Computed values

Crystal	Case	Method	Remark	Result
CH3OH(a) → CH3(a) + OH(a), NiAl(110), Al/Ni termination	-	r2SCAN+rVV10//rev-vdW-DF2	the same calculation in rev-vdW-DF2 missed its lab check; a structure isn't fully relaxed	transition-state energy relative to the adsorbed reactant 1.24 eV; transition-state energy relative to the gas-phase reactant 0.43 eV
the reaction Ru(cyclo[CCHCHCHCH])(C2H5)(CO)2* → Ru(C2H5)(CO)2* + cyclo[CCHCHCHCH]* on Ru(10-15)	-	optB88-vdW//rev-vdW-DF2	the same calculation in rev-vdW-DF2 missed its lab check	transition-state energy relative to the adsorbed reactant 0.53 eV
Si2H6* → SiH3SiH2* + H* on Mo(110) precovered with 10.7 Si/nm²	in-plane cell area 1.12 nm²	optB88-vdW//rev-vdW-DF2	the same calculation in rev-vdW-DF2 missed its lab check on clean surfaces' barriers	transition-state energy relative to the adsorbed reactant 0.24 eV; Ea,rev (from separately adsorbed products) 1.28 eV; transition-state energy relative to the gas-phase reactant -0.23 eV
Mo(HCl)(NH2)Cl3* → Mo(NH2)Cl3* + HCl* on the Mo/N-terminated β-Mo2N(001) surface	-	RPBE//rev-vdW-DF2	the top lies below the separated reactants or products	transition-state energy relative to the adsorbed reactant -0.02 eV
decomposition of adsorbed Si2Cl6 to adsorbed SiCl2SiCl3 and adsorbed Cl on silicon-terminated TiSi(210) (indexed with b < c < a)	-	RPBE//rev-vdW-DF2	DFT didn't follow the whole path; the saddle is mainly another motion than the bond's breaking; the reactant is unbound in this method, so this means little	transition-state energy relative to the adsorbed reactant 0.27 eV
dissociation of adsorbed BF3 into adsorbed BF2 and F on Ir(111)	-	optB88-vdW//rev-vdW-DF2	the same calculation in rev-vdW-DF2 missed its lab check	transition-state energy relative to the adsorbed reactant 0.83 eV; transition-state energy relative to the gas-phase reactant 0.55 eV
dissociation of adsorbed CHC(C)OH into adsorbed CHC(C)O and H on Rh(211)	-	rev-vdW-DF2	this method missed its lab check	transition-state energy relative to the adsorbed reactant 0.77 eV
splitting of adsorbed SiBrCl2 into adsorbed SiBrCl and one chlorine adatom on the silicon-terminated (10-11) plane of hexagonal MoSi2	-	optB88-vdW//rev-vdW-DF2	the same calculation in rev-vdW-DF2 missed its lab check; the surface itself rearranges	transition-state energy relative to the adsorbed reactant 0.34 eV
dissociation of SiHN(C(CH3)(NCH3))(CH3)* into Me-amd* and SiH* on Cu(111)	Me-amd: N,N'-dimethylacetamidinate	rev-vdW-DF2	this method missed its lab check	transition-state energy relative to the adsorbed reactant 0.46 eV
decomposition of surface-bound W(C6H6)2 to surface-bound W(C6H6) and C6H6 on silicon-terminated tetragonal WSi2(112)	-	rev-vdW-DF2	this method missed its lab check; the path may rise further; the barrier may be far too high, as the path may not begin at the reactant's lowest pose; only an estimate, as no saddle converged	transition-state energy relative to the adsorbed reactant 2.15 eV; transition-state energy relative to the gas-phase reactant 0.86 eV
the reaction CH3NC(CH3)NCH* → CH3NC(CH3)NC* + H* on Ni(111)	-	optB88-vdW//rev-vdW-DF2	the same calculation in rev-vdW-DF2 missed its lab check	transition-state energy relative to the adsorbed reactant 0.50 eV
SiH3CH2CHCH2* dissociation to CH2CHCH2* + SiH3* on NiSi2(111)-Si	-	rev-vdW-DF2	this method missed its lab check	transition-state energy relative to the adsorbed reactant 1.11 eV; transition-state energy relative to the gas-phase reactant 0.05 eV